DFT results

Formula, Symmetry, System, Functional, Lattice constant a [Å], Lattice constant c [Å], Density [g/cm³], Mean distance to the nearest neighbour [Å], Shortest distance from Al to its first shell of neighbours [Å], Longest distance from Al to its first shell of neighbours [Å]
TaIrAl2, No. 119, -1.2% uniaxial deformation along [110], PBEsol, 3.843, 8.139, 11.80, 2.700, 2.700, 2.799